| formula | symmetry | system | theory | remark | result |
|---|---|---|---|---|---|
| Ti₄HfC₅ | No. 139 | (110) surface, 6.6 Å thick film | HSE06 | - | calculated energy gap 0.00 eV |
| Sn₃Nb₂S₆Se₄ | No. 8 | - | TASK | doubtful: the gap is so narrow that the bands may be inverted | electron effective mass m* 0.54 m0 |